MS-PBEl gives the hexagonal ZnRhY(10-10) surface (P-62m) (t_film = 18.3 Å) (remark: doubtful: it includes the strain energy of another functional's geometry) a specific surface energy of 1.41 J/m2. BEEF-vdW gives the (110) surface of La5AgIn4 (P4/mmm) (5.2 Å film) (remark: doubtful: it includes the strain energy of another functional's geometry) a specific surface energy of 0.75 J/m2. GGA-PBEsol gives the (110) surface of La2PtN2 (I4/mmm) (10.5 Å film) a specific surface energy of 0.82 J/m2. HISS gives the orthorhombic NiPt2Ti3Si3(100) surface (Imm2) (t_film = 8.1 Å) (remark: doubtful: it includes the strain energy of another functional's geometry) a specific surface energy of 2.50 J/m2. vdW-DF-C09 gives the (10-10) surface of Mg4Au3In (R-3m) (6.8 Å film) (remark: doubtful: it includes the strain energy of another functional's geometry) a specific surface energy of 1.27 J/m2. r²SCAN gives the rhombohedral Y2SbTe(11-20) surface (R-3m) (t_film = 8.6 Å) a specific surface energy of 0.96 J/m2. SOGGA gives the trigonal NiPd2Te6(10-10) surface (P-31m) (t_film = 17.9 Å) (remark: doubtful: it includes the strain energy of another functional's geometry) a specific surface energy of 0.73 J/m2. GGA-PBEsol gives the monoclinic AlIn2As3(100) surface (C2) (t_film = 18.9 Å) a specific surface energy of 0.67 J/m2. N12 predicts that the tetragonal AgPd2Hf(110) surface (P4/mmm) (t_film = 12.0 Å) (remark: doubtful: it includes the strain energy of another functional's geometry) has a specific surface energy of 1.49 J/m2. SevenNet-0 (machine-learned potential) predicts that the (110) surface of BiNbO4 (Cmc21) (11.3 Å film) has a specific surface energy of 0.41 J/m2. r²SCAN+rVV10 gives the (010) surface of Ca4PdIn (C2/c) (13.8 Å film) (remark: doubtful: it includes the strain energy of another functional's geometry) a specific surface energy of 0.62 J/m2. GGA-PBEsol gives the tetragonal Nb3Ti2N5(110) surface (I4/mmm) (t_film = 6.5 Å) a specific surface energy of 1.55 J/m2.